Simulation summary

* Ta7Mo (R-3m, rhombohedral): HSE06 computed Eg 0.00 eV
* Sr2SiH8 (C2/m): optB88-vdW (remark: doubtful: it includes the strain energy of another functional's geometry) heat of formation -0.40 eV atom⁻¹
* Cs3KAg2Sb2 (Pm, monoclinic): DD-r2SCANH computed Eg 2.10 eV
* Hg2SO4 (P2/c), -2.4% uniaxial strain along [010], other dimensions held: HSE06@PBE computed Eg 3.00 eV
* C10H4Cl4N2O2 (C2/c, monoclinic), external pressure of 6 GPa: rVV10 (remark: without LO-TO splitting) highest Γ-point phonon frequency 3162 cm^-1
* SnAu2SbBi2 (Cm, monoclinic): HSE06 (remark: doubtful: it relaxed to a cell whose proportions differ from the given one's by over 8%) computed Eg 0.00 eV
* Fe5Co4Ni (P4/m), +1.5% shear strain between [100] and [001]: MEAM (force field) ΔE vs. the undeformed cell 1.250 meV per atom, τ_shear 2.295 GPa
* Nb2ZrTaW4Si4 (Amm2, orthorhombic): PET-MAD-S 1.6 (machine-learned potential) volume per atom 15.4 Å3/atom
* Co2B (I4/mcm), at 7.5 GPa: PBEsol computed Eg 0.00 eV [measured: Co2B (I4/mcm) at ambient pressure: band gap 0 eV (a metal, no gap)]
* Bi2SbAsS6Se2 (P1, triclinic): TASK me* 0.93 m0
* Ge9Si (I-4, tetragonal): GFN1-xTB (tight binding) elastic-constant Debye temperature TD 309.8 K
* V2PdAg (P4/mmm, tetragonal): r2SCAN heat of formation 0.15 eV atom⁻¹
* Ca6Pt2Au (P-31m): PET-OMat-S (machine-learned potential) (remark: without LO-TO splitting) highest Γ-point phonon frequency 199 cm^-1
* Pd5Mn2Sb (I4/mmm, tetragonal): LDA average DOS within approximately ±0.2 eV of the Fermi level 0.454 states/eV per atom, highest spin magnetic moment among all atomic sites 3.552 Bohr magnetons
* AlIn2GaP3Sb (Pm, monoclinic), +1.6% equibiaxial strain in (001): SevenNet-l3i5 (machine-learned potential) volume per atom 26.2 Å3/atom
* Ge2S3Se, 2D slab, at the lattice parameters of Sn2S3Se: HSE06 computed minimum vertical band gap 1.368 eV, direction-averaged hole mass mh (harmonic mean) 0.330 m0